Task: estimate the PET-OMAD-S (machine-learned potential) result for molybdenum diphosphide (MoP$_{2}$) (space group Cmc2$_{1}$) ([100] axis strained uniaxially by +0.75%).
Answer: elastic strain energy 0.503 meV/atom and uniaxial stress (+ tensile, − compressive) 1.498 GPa

Task: estimate the LDA result for ordered Mg$_{0.25}$Hg$_{0.75}$S (space group R3m) (under biaxial strain of +1.5% in the (11$\bar{2}$0) plane).
Answer: elastic strain energy 2.564 meV/atom and mean in-plane stress (negative in compression) 1.130 GPa

Task: estimate the PET-OMAD-S (machine-learned potential) result for Ge$_{3}$Si$_{2}$C (space group P3m1) ([0001] axis strained uniaxially by -1.5%).
Answer: elastic strain energy 2.452 meV/atom and uniaxial stress (+ tensile, − compressive) -2.985 GPa

Task: estimate the MACE-MPA-0 (machine-learned potential) result for K2NaTa3O9 (space group P-3m1) (-1.6% biaxial strain in the (0001) plane).
Answer: elastic strain energy 6.659 meV/atom and mean in-plane stress (negative in compression) -5.194 GPa

Task: estimate the PET-OMAD-S (machine-learned potential) result for ordered Sn$_{0.5}$Si$_{0.375}$Ge$_{0.125}$ (space group P3m1) (under biaxial strain of +1.5% in the (0001) plane).
Answer: elastic strain energy 4.285 meV/atom and mean in-plane stress (negative in compression) 1.636 GPa

Q: What does r²SCAN give for intermetallic PtPd$_{2}$Au (space group P4/mmm) (under biaxial strain of +3% in the (001) plane) (remark: doubtful)?
A: The elastic strain energy is 9.142 meV/atom.

Q: What does PET-MAD-S 1.6 (machine-learned potential) give for In$_{3}$Ga$_{4}$BSb$_{8}$ (space group P3m1) (under uniaxial strain of +2.4% in the [11$\bar{2}$0] direction, other dimensions fixed)?
A: The elastic strain energy is 4.063 meV/atom and the uniaxial stress (+ tensile, − compressive) is 1.825 GPa.

Q: What does MACE-MPA-0 (machine-learned potential) give for intermetallic NiCu$_{3}$Ru$_{5}$ (space group Imm2) (under biaxial strain of +1% in the (001) plane)?
A: The elastic strain energy is 3.179 meV/atom and the mean in-plane stress (negative in compression) is 3.860 GPa.

Task: estimate the CHGNet 0.3.0+D3(BJ) (machine-learned potential) result for CdGa4As4Se (space group R3m) (+2% uniaxial strain along [11-20]).
Answer: elastic strain energy 0.312 meV/atom and uniaxial stress (+ tensile, − compressive) 0.301 GPa

Task: estimate the PET-OMat-S (machine-learned potential) result for HfZr4N5 (space group I4/mmm) (+2.25% biaxial strain in the (110) plane).
Answer: elastic strain energy 19.17 meV/atom and mean in-plane stress (negative in compression) 10.75 GPa

Task: estimate the PET-MAD-S 1.6 (machine-learned potential) result for WRuIr$_{2}$O$_{8}$ (tungsten ruthenium iridium oxide) (space group Cmm2) ([100] axis strained uniaxially by +3%).
Answer: elastic strain energy 11.58 meV/atom and uniaxial stress (+ tensile, − compressive) 10.74 GPa

Task: estimate the rigid-ion Morse (force field) result for NiCr2SnO6 (space group R3) (-1.5% biaxial strain in the (11-20) plane).
Answer: elastic strain energy 5.370 meV/atom and mean in-plane stress (negative in compression) -5.584 GPa

Task: estimate the r²SCAN result for beta-NiMn ([001] axis strained uniaxially by -2%) (remark: doubtful).
Answer: elastic strain energy 2.027 meV/atom

Q: What does r²SCAN give for CaGa$_{4}$O$_{7}$ (calcium gallium oxide) (space group C2/c) (under uniaxial strain of +1.5% in the [010] direction, other dimensions fixed)?
A: The elastic strain energy is 1.523 meV/atom and the uniaxial stress (+ tensile, − compressive) is 2.612 GPa.

Q: What does r²SCAN give for NbIr (space group P4/mmm) (-1% uniaxial strain along [001]) (remark: doubtful)?
A: The elastic strain energy is 2.041 meV/atom.

Task: estimate the GGA-PBEsol result for CaInAlSe$_{4}$ (calcium indium aluminum selenide) (space group I$\bar{4}$) (under biaxial strain of -1% in the (100) plane).
Answer: elastic strain energy 0.938 meV/atom and mean in-plane stress (negative in compression) -0.513 GPa

Task: estimate the HSE result for K$_{3}$SbO$_{4}$ (space group P$\bar{4}$3n) (-4.5% (001) biaxial strain, out-of-plane dimension fixed) (remark: doubtful: two programs disagree under PBEsol).
Answer: elastic strain energy 25.76 meV/atom

Q: What does GGA-PBEsol give for intermetallic RhSn$_{2}$ (space group I4/mcm) (under biaxial strain of +1% in the (001) plane) (remark: doubtful)?
A: The elastic strain energy is 2.605 meV/atom.

Task: estimate the MEAM (force field) result for Fe3Co2 (space group P-3m1) (-3% biaxial strain in the (0001) plane).
Answer: elastic strain energy 29.04 meV/atom and mean in-plane stress (negative in compression) -12.42 GPa

Q: What does r²SCAN give for α-niobium dioxide (space group I4$_{1}$/a) (+2.4% [001]/[110] shear strain)?
A: The elastic strain energy is 1.939 meV/atom and the τ is 2.207 GPa.

Task: estimate the CHGNet 0.3.0 (machine-learned potential) result for Sc$_{2}$MnCuSi$_{4}$ (scandium manganese copper silicide) (space group Amm2) (under biaxial strain of -2.4% in the (001) plane).
Answer: elastic strain energy 13.16 meV/atom and mean in-plane stress (negative in compression) -6.249 GPa

Q: What does SevenNet-0 (machine-learned potential) give for intermetallic YbPd$_{2}$Pt (space group P4/mmm) (under biaxial strain of +1.6% in the (001) plane)?
A: The elastic strain energy is 2.981 meV/atom and the mean in-plane stress (negative in compression) is 1.706 GPa.

Q: What does GGA-PBEsol give for orthorhombic SrCuO$_{2}$ ([010] axis strained uniaxially by +1%) (remark: doubtful)?
A: The elastic strain energy is 0.568 meV/atom and the uniaxial stress (+ tensile, − compressive) is 1.423 GPa.

Task: estimate the MACE-MPA-0+D3(BJ) (machine-learned potential) result for Ba₂LaRuO₆ (space group R3̄) (uniaxial strain ∥ [0001]: +1%).
Answer: elastic strain energy 0.505 meV/atom and uniaxial stress (+ tensile, − compressive) 1.002 GPa

Task: estimate the CHGNet 0.3.0 (machine-learned potential) result for Fe5Co2Pt (space group R3m) (+4.5% biaxial strain in the (0001) plane, other dimensions held).
Answer: elastic strain energy 44.75 meV/atom and mean in-plane stress (negative in compression) 12.96 GPa

Q: What does PET-OMAD-S (machine-learned potential) give for intermetallic MoIr (space group Pnma) ([001] axis strained uniaxially by -3%)?
A: The elastic strain energy is 16.94 meV/atom and the uniaxial stress (+ tensile, − compressive) is -13.22 GPa.

Q: What does EAM (force field) give for L12-ordered Au$_{3}$Cu (under biaxial strain of +1% in the (111) plane)?
A: The elastic strain energy is 2.033 meV/atom and the mean in-plane stress (negative in compression) is 2.058 GPa.

Q: What does PET-OMat-S (machine-learned potential) give for full-Heusler Co$_{2}$FeSi ([111] axis strained uniaxially by +1.5%)?
A: The elastic strain energy is 2.120 meV/atom and the uniaxial stress (+ tensile, − compressive) is 4.030 GPa.

Q: What does PET-OMat-S+D3(BJ) (machine-learned potential) give for rhombohedral BiFeO3 (space group R3c) (+4.5% shear strain between [1-100] and [0001])?
A: The elastic strain energy is 3.990 meV/atom and the τ is 2.200 GPa.

Q: What does r2SCAN+rVV10 give for InSnO$_{3}$ (indium tin oxide) (space group P$\bar{3}$1m) (-2.4% (0001) biaxial strain, out-of-plane dimension fixed)?
A: The elastic strain energy is 16.84 meV/atom and the mean in-plane stress (negative in compression) is -6.517 GPa.

Task: estimate the MACE-MPA-0 (machine-learned potential) result for Ba$_{3}$Sr$_{2}$CaPd$_{3}$Ag$_{3}$ (space group C2) (under biaxial strain of +1% in the (100) plane).
Answer: elastic strain energy 1.037 meV/atom and mean in-plane stress (negative in compression) 0.516 GPa

Q: What does r²SCAN give for Pd$_{8}$AuGe$_{2}$ (palladium gold germanide) (space group C2/m) (+3% (001) biaxial strain, out-of-plane dimension fixed) (remark: doubtful: two programs disagree under PBEsol)?
A: The elastic strain energy is 24.57 meV/atom.